Formula, Space group, Case, Method, Remark, Result
Mg3Cd2BeSe6, "P3m1, No. 156", -, PBEsol, -, direction-averaged hole mass mh (harmonic mean) 0.387 m₀; polycrystalline shear modulus in the Voigt-Reuss-Hill approximation 14.73 GPa; VRH Young's modulus 40.37 GPa; single-crystal elastic constant C11 68.47 GPa; single-crystal elastic constant C12 42.42 GPa
M-gadolinium niobate, -, "ε_[010] = -1%, uniaxial", r2SCAN, -, direction-averaged hole mass mh (harmonic mean) 1.670 m₀; maximum site-projected spin moment 6.934 μB; strain-induced change in total energy 0.739 meV atom⁻¹; uniaxial tensile stress (negative in compression) -1.877 GPa
CsKPdSe2, Imm2, -, TASK, -, direction-averaged hole mass mh (harmonic mean) 1.293 m₀
Ba6MoWO12, "R-3, No. 148", "biaxially strained by +2% in the (10-10) plane, cell otherwise fixed", PBEsol, doubtful, direction-averaged hole mass mh (harmonic mean) 4.545 m₀